Calculated properties

Compound  Functional  Si-C distance in the transition state (breaking bond) [Å]  Magnitude of the transition state's imaginary frequency (rigid slab) [cm-1]  Net Bader charge on the adsorbate in the transition state [e]  Zero-point correction to the forward barrier [eV]
fragmentation of the Si(CH3)2(OC(CF3)(CHC(CF3)(O))) adsorbate into surface-bound Si(CH3)(OC(CF3)(CHC(CF3)(O))) and CH3 species on the copper (111) surface  rev-vdW-DF2  3.13  93  -0.91  -0.06
fragmentation of the Si(CH3)2(OC(CH3)(CHC(CH3)(O))) adsorbate into surface-bound Si(CH3)(OC(CH3)(CHC(CH3)(O))) and CH3 species on the platinum (111) surface  rev-vdW-DF2  2.05  126  0.67  -0.03